We ran PBEsol ΔSCF on r2SCAN+rVV10 geometries on an O atom (in HO2; bonded to H and O, and to Hf of the surface) of reacted H2O2 (split into HO2 (on Hf) and H (on O)) on pristine monoclinic HfO2(-111) (adsorbate coverage of 0.76 per nm²) (remark: not checked against measurements; other products may be lower; less sure, as electrons probably drifted into a level that the hole pulls down) and found that its ΔEB(O 1s) relative to gas-phase H2O2 (O bonded to H and O) is -2.17 eV.
When the Ni–Ni pair (neutral atoms, isolated) (lowest electronic state found, classical scattering by the repulsive part of the potential, Ni striking Ni at rest, by laboratory energy) is calculated with scalar-relativistic r2SCAN (remark: not checked against measurements), the nuclear stopping cross section per target atom at a projectile energy of 200 eV is 323 eV Å², the nuclear stopping cross section per target atom at a projectile energy of 600 eV is 610 eV Å², the nuclear stopping cross section per target atom at a projectile energy of 2000 eV is 1080 eV Å² and the nuclear stopping cross section per target atom at a projectile energy of 6000 eV is 1720 eV Å².